| Crystal | System | Theory | Remark | Result |
|---|---|---|---|---|
| amorphous InZnO_x (In/Zn = 5/1) | O atom (bonded to 2 In and 2 Zn; to 1 In and 2 Zn without the defect; 2.65 Å from the defect) at interstitial H (charge -1; as H on metal; nearest metals Zn at 1.7 Å, In at 1.9 Å, In at 2.3 Å, In at 3.1 Å and In at 3.4 Å) | LAK on r2SCAN geometries | such values missed their lab check; a learned potential made the glass; usually not the lowest form at this charge | nuclear quadrupole coupling constant C_Q of ¹⁷O 3.51 MHz |
| amorphous InGaO_x (In/Ga = 1/2) | O atom (bonded to 2 Ga; to 1 In and 2 Ga without the defect; 2.67 Å from the defect) at an O vacancy holding one H (charge -1; as H on metal; the missing O was bonded to 2 In and 1 Ga; nearest metals Ga at 1.6 Å, In at 2.4 Å, In at 2.5 Å, Ga at 3.2 Å and Ga at 3.4 Å) | r2SCAN | such values missed their lab check; a learned potential made the glass; metals trap two of the electrons, and in HSE06 such forms are almost never as stable as charge +1; includes a lasting rearrangement of the glass | nuclear quadrupole coupling constant C_Q of ¹⁷O -6.61 MHz; η_Q 0.49 |